DFT results

| Crystal | Case | Theory | Remark | E$_{m}$ (∥ [010]) [eV] | sum of formation and migration energies for diffusion along [010], stoichiometric composition at 300 °C [eV] | Migration barrier across [010] [eV] | sum of formation and migration energies for diffusion across [010], stoichiometric composition at 300 °C [eV] |
|---|---|---|---|---|---|---|---|
| single Au vacancy on AuAl(10-1) (P21/m phase, Al/Au termination) | ideal cut, lowest-energy termination, cell with β = 92° | r²SCAN | this method missed its lab check on pure metals' adatoms; a lower path may exist; this ideal face wouldn't be stable in equilibrium | 0.62 | 1.04 | 1.18 | 1.60 |